DFT results

AgCuAu₃Sn₃ in #156, -3% biaxial strain in the (10-10) plane; r2SCAN; volume 21 Å³ per atom
Rh2Au in P-3m1; r2SCAN; lattice constant a 2.766 Å; lattice constant c 6.815 Å; density 14.81 g/cm³; mean distance to the nearest neighbour 2.671 Å
TiGeSi₂O₈ in #6; MACE-MPA-0 (machine-learned potential); energy of formation -2.6 eV per atom
ZrIn₃ in #139; r2SCAN; bulk modulus 85 GPa
Ba₃MoSe₆ in #12; PBEsol; mean distance from the Se site to its first shell of neighbours 2.524 Å
Cu₄Sb₄Se₃STe₄ in #6; HSE06+D3(BJ); calculated band gap 0.9 eV
Ba₂TiGeO₆ in #123; MS1; mean electron mass 0.38 electron masses
TiN in #194, at 1.5 GPa; HSE06; calculated band gap 0.0 eV [observed: TiN (rock-salt (B1), Fm-3m) at ambient pressure: band gap = 0 eV (a metal, no gap)]